At the r2SCAN+U+rVV10 level, Mn3F8 (space group Cc) shows an electron mass within layers of 6.9 m_e, an electron density of states mass of 11 m_e, an effective density of conduction states at 300 K of 9.8e+20 per cm³, a distance to the next conduction band of its spin of 0.00 eV, a distance to the conduction bottom of the other spin of 1.88 eV and a hole mass of 12 m_e. According to r2SCAN+rVV10, C11H12F6 (space group P-1) has a hole mass (along a) of 5.3 m_e.